quartz-type GeO2, Ag interstitial (Ag_i), at the chemical-potential limit giving the lowest formation energy, Δμ(Ag) = 0 eV (elemental reference)
functional: r²SCAN with HSE06 band edges
remark: a lower state may be missing; an unsure finite-size correction; not checked against measurements
formation energy (charge +3, Fermi level at VBM): -3.02 eV
formation energy (charge +2, Fermi level at VBM): -3.10 eV

clean Rh(111) surface, surface Rh atom (bonded to 9 Rh, and to C and Ni of the adsorbate; 0.2 Å above the adsorbate-free surface's top heavy atom; one of 2 alike) beside the adsorbed product of the step Ni(CO)4 → Ni(CO)3* + CO*, surface coverage 1.01 nm⁻²
functional: r²SCAN ΔSCF on r²SCAN+rVV10 geometries
remark: its lab check passed, but had no case like this; the product may have lower forms
Rh 3d5/2 core-level binding energy (CLBE, Fermi-level reference, aligned to one measured peak): 307.47 eV
E_B(Rh 3d5/2) − E_B(substrate Rh 3d5/2): 0.25 eV
initial-state Rh 3d5/2 chemical shift referenced to the substrate signal: -0.05 eV
relaxation contribution to the Rh 3d5/2 chemical shift with respect to the substrate peak: 0.30 eV

antipolar orthorhombic (Pbca) ZrO2 with uncompensated vacancies on 3.12% of the O sites, clamped to the polar phase's (111) plane at +2% biaxial strain, in its own lowest orientation, Zr32O62 cell
functional: HSE06 on r²SCAN+rVV10 geometries
remark: not checked against measurements
highest occupied state relative to that of the polar Pca2_1 film (anion alignment): 0.10 eV
E_CBM − E_CBM(polar Pca21 film), aligned at the anions: -0.14 eV

non-crystalline Si3N4 functionalized with NH2 at 4.3 groups/nm² and NH at 4.3 groups/nm², O atom (in a molecule with no bond to the surface; bonded to C; accepting an H bond from N) of intact adsorbed acetic acid, surface coverage 0.86 nm⁻²
functional: PBEsol ΔSCF on r²SCAN+rVV10 geometries
remark: its lab check passed, but had no case like this; one small patch, and a learned potential made the glass; the surface is metastable, as it has a lower form
binding energy E_b of the oxygen 1s level with respect to the vacuum level of the surface without adsorbates (calibrated to one measured line): 535.97 eV

clean Ir(111) surface, C atom (in C11H10Co2O5; bonded to O and Co; one of 3 alike) of the adsorbed product of the step CCTBA → CO* + C11H10Co2O5* (CCTBA dissociates at its Co-C bond), surface coverage 0.98 nm⁻²
functional: r²SCAN ΔSCF on r²SCAN+rVV10 geometries
remark: its lab check passed, but had no case like this; the product may have lower forms; a charge-transfer final state, so the main line may lie higher
C 1s core-level binding energy (CLBE, Fermi-level reference, aligned to one measured peak): 286.20 eV

tungstenite (WS2) (P6_3/mmc), Mo-C pair (Mo_W–C_S), 2H polytype, at the measured lattice, charge 0, Cs symmetry, local vibrational mode: the 3rd highest of 5, mainly a stretch of Mo-C
functional: r2SCAN meta-GGA
harmonic isotopic shift Δν relative to ¹²C on ¹³C labeling of the defect's C atom: -22.7 1/cm

(101) face of alpha-cristobalite SiO2 carrying 4.9 hydroxyls per square nanometre as single silanols, surface O atom (bonded to Si, and to Si of the adsorbate; 0.3 Å below the adsorbate-free surface's top heavy atom) beside the adsorbed product of the step O-SiMe2Cl* + O3 → O-SiMeCl(OOOMe)* (earlier: SiMe2Cl2 binds at O-H and loses Cl as HCl), surface coverage 0.61 nm⁻²
functional: r²SCAN ΔSCF on r²SCAN+rVV10 geometries
remark: its lab check passed, but had no case like this; the product may have lower forms
binding energy E_b of the oxygen 1s level with respect to the vacuum level of the surface without adsorbates (calibrated to one measured line): 537.99 eV
E_B(O 1s) − E_B(substrate O 1s): 0.02 eV
initial-state O 1s chemical shift referenced to the substrate signal: 0.11 eV
relaxation contribution to the O 1s chemical shift with respect to the substrate peak: -0.09 eV

4H-SiC, C-As pair (C_i–As_Si), 4H polytype, charge 0, Cs symmetry, local vibrational mode: the highest of 2, mainly a stretch of C-C
functional: PBEsol at r²SCAN's lattice
harmonic frequency ω: 1422 1/cm

monoclinic HfO2, Cu-Sc pair (Cu_i–Sc_Hf), overall spin moment 1 μB when the defect charge is +1, 0 μB when it is 0
functional: HISS
remark: the host also self-traps holes; such values missed their lab check
luminescence band width at 0 K for capture of a hole by the defect with charge 0: 0.51 eV

amorphous InGaZnO_x (In/Ga/Zn molar ratio 4/1/1), H atom (of a hydroxyl; nearest O at 1.025 and 1.43 Å; its O has In at 2.04 Å (which has 6 O), In at 2.10 Å (6 O)) at interstitial H (charge -1; as a hydroxyl; nearest metals Zn at 2.5 Å, In at 2.5 Å, In at 2.7 Å, In at 2.8 Å and In at 3.0 Å)
functional: LAK on r²SCAN geometries
remark: such values missed their lab check, which had only other elements; a learned potential made the glass; metals trap two of the electrons, and in HSE06 such forms are almost never as stable as charge +1; includes a lasting rearrangement of the glass
C_Q (e²qQ/h) of ²H: 0.134 MHz
electric field gradient asymmetry parameter: 0.09

the reaction Co(tmeda)Cl2* → CoCl2* + tmeda* on Si-terminated CoSi2(111) precovered with 8.1 H per nm², 1.49 nm² cell, tmeda: tetramethylethylenediamine
functional: harmonic transition-state theory on r²SCAN+rVV10//rev-vdW-DF2
remark: the same calculation in rev-vdW-DF2 missed its lab check on clean surfaces' barriers; an adsorbed state may be short-lived; it may split as it lands; the layer has a lower arrangement that the search missed; may be too fast, as any rise to the separated fragments isn't counted
log10(k_f/s⁻¹) at 200 °C: 4.6
log10(k_f/s⁻¹) at 300 °C: 6.1
log10(k_f/s⁻¹) at 400 °C: 7.2

ZB GaAs, Ir interstitial (Ir_i), charge +2, spin 1/2, about Cs symmetry, nucleus: As with 1 Ir at 2.42 Å and 3 Ga at 2.47 to 2.51 Å, 2.42 Å from the atom with the most spin, mean of 2 alike
functional: DD-PBE0 on HSE06 geometries
remark: rough, as it's sensitive to the k-mesh; the isotropic part lacks core polarization
⁷⁵As isotropic hyperfine coupling constant a_iso: 6.84 MHz
⁷⁵As anisotropic hyperfine constant b (A∥ = a + 2b): 14.7 MHz

bare Ti(0001), C atom (in C6H12NSi2; bonded to 3 H and Si; C-Si 1.86 Å) of reacted SiMe3(NHSiMe3) (split into C6H12NSi2 (on Ti) and 7 × H (on Ti)), coverage 0.84 per nm²
functional: PBEsol ΔSCF on r²SCAN+rVV10 geometries
remark: not checked against measurements; other products may be lower; the hole is probably overscreened in this small cell; a charge-transfer final state, so the main line may lie higher
core-level C 1s binding-energy shift (relative to C bonded to 3 H and Si in gaseous SiMe3(NHSiMe3), after adding the adsorbate-free surface's work function): -0.38 eV

the gas-phase protolysis ScBr3 + H2O2 → Sc(OOH)Br2 + HBr
functional: ωB97X-D3(BJ)
d(Sc–O) of the new bond in the first product: 1.94 angstrom
Mayer's bond order for the new scandium-oxygen bond in the first-listed product: 1.24
q_Hirshfeld(Sc) in product 1: 0.61 e
H-Br distance (new bond, second product): 1.42 angstrom
Mayer bond order (MBO) of the newly formed H–Br bond in the second product: 0.99

clean TiO2 anatase (101), ordered monolayer of the thiol C7H8S (R-SH → RS* + H*, R = benzyl, H* on a surface anion)
functional: r²SCAN+rVV10 on rev-vdW-DF2 geometries
remark: this kind of calculation missed its lab check; at one density or more, protons moved, so the layer isn't quite the equation's product
SAM packing density with the lowest energy per adsorbate (2.58 vs 3.45 vs 5.17): 2.58 molecules/nm²

gaseous SiCl3(NEtMe), name: trichloro(ethylmethylamino)silane
functional: binary-encounter-Bethe (BEB) theory on G0W0 levels//ωB97X-D3(BJ)
remark: not checked against measurements
Maxwellian electron-impact ionization rate coefficient at T_e = 2 eV: 4.1e-16 m³/s
Maxwellian electron-impact ionization rate coefficient at T_e = 3 eV: 3.9e-15 m³/s
Maxwellian electron-impact ionization rate coefficient at T_e = 5 eV: 2.9e-14 m³/s
Maxwellian electron-impact ionization rate coefficient at T_e = 10 eV: 1.6e-13 m³/s